compound; space group; system; method; remark; result; measured
Al₃BC₃; P6₃/mmc; -; PBE; -; volume 11.6 Å³/atom; -
BaKSb; P6̄2m; -; r2SCAN+rVV10; -; formation energy -0.97 eV/atom; -
copper chromium selenophosphate; C2; -; r2SCAN+rVV10; -; "density 4.88 g/cm³; energy above competing phases -18 meV/atom; cohesive energy 3.45 eV/atom"; -
PaCsF₆; R3̄; -; r2SCAN; -; formation energy -3.87 eV/atom; -
Y₄Si₂BrCl₃; P3m1; -; HSEsol; -; "calculated least direct gap 0.76 eV; density 3.63 g/cm³; energy above competing phases 5 meV/atom"; -
CrRbBr₃; C2/c; -; r2SCAN+rVV10; -; "largest atomic moment 3.50 μB; magnetisation 0.00 T; lead of parallel spins over the best other order -33 meV per magnetic atom"; -
AgInSi2As4; I-4; -; HSE06; -; calculated band gap 0.94 eV; -
V₃Ti₂Si; P6₃/mmc; non-spin-polarized; r2SCAN; -; "shear modulus 54 GPa; Young's modulus 146 GPa"; -
H₆Si₂O; P2₁; -; r2SCAN+D4; -; "density 1.19 g/cm³; energy above competing phases 57 meV/atom"; -
BiSrKF₆; P3; -; HSE06; -; calculated band gap 6.98 eV; -
Ga₃Pd₂Y; P6/mmm; -; r2SCAN; -; magnetic moment 0.00 μB/atom; -
CsVH3; P63/mmc; transition: Néel; PBE force theorem; -; Curie-Weiss temperature by the force theorem -877 K; -
calcite (calcium carbonate); -; -; r2SCAN; -; "density 2.72 g/cm³; energy above competing phases -221 meV/atom"; density 2.71 g/cm³ (trigonal (marble))
In₈TaS; P3̄m1; -; r2SCAN+rVV10; -; volume 24.2 Å³/atom; -
InKTe₂; I4̄m2; -; HSEsol; -; "calculated least direct gap 1.63 eV; density 4.80 g/cm³"; -
alpha-potassium nitrate; Pnma; -; r2SCAN+rVV10; -; "lowest optical vibration at Γ 53 cm⁻¹; highest vibration at Γ, without the longitudinal shift 1474 cm⁻¹"; -
BiBa₂CsCl₂; P3̄m1; -; HSEsol; -; volume 40.3 Å³/atom; -
TiZnAc₂O₆; Fm3̄m; -; HSE06; -; calculated band gap 4.66 eV; -
Pt₄LaB₄; P4₂/n; -; r2SCAN; -; magnetic moment 0.00 μB/atom; -
NaLuHf2O4F4; I-42m; -; r2SCAN; -; "density 8.21 g/cm³; energy above competing phases 133 meV/atom; cohesive energy 6.50 eV/atom"; -
KSb(BO3)2; R-3c; -; r2SCAN; -; "density 3.68 g/cm³; energy above competing phases -16 meV/atom; cohesive energy 5.50 eV/atom"; -
Sr2MnO3F; P4/nmm; -; r2SCAN+rVV10; -; formation energy -3.07 eV/atom; -
Mo₄In₁₇S₃₂; R3m; -; r2SCAN; the magnetic order is undecided; magnetic moment 0.02 μB/atom; -
PtS2; P63mc; -; optB86b-vdW; -; magnetic moment 0.00 μB/atom; -
Ba₂AsI; R3̄m; -; r2SCAN+rVV10; -; magnetic moment 0.00 μB/atom; -
SrSe₁₁O₂₃; Pm; -; r2SCAN+rVV10; -; volume 14.6 Å³/atom; -
YbYAlO4; I4mm; -; r2SCAN; -; calculated band gap 0.00 eV; -
AuLi₂As; C2/c; -; HSEsol; -; formation energy -0.61 eV/atom; -
Cr₂Ba₂RbF₁₁; I4/mmm; -; r2SCAN+U+rVV10; -; magnetic moment 0.00 μB/atom; -
Ta₇LuSr₃O₂₂; P312; -; r2SCAN; -; formation energy -3.28 eV/atom; -
low-temperature phase MnBi; P63/mmc; -; r2SCAN+rVV10; -; "density 9.22 g/cm³; energy above competing phases -50 meV/atom; cohesive energy 3.05 eV/atom; states at Fermi level 0.39 per eV per atom"; density 9.04 g/cm³ (NiAs type)
Li3TlHgSe3; P2221; -; r2SCAN+rVV10; -; formation energy -0.90 eV/atom; -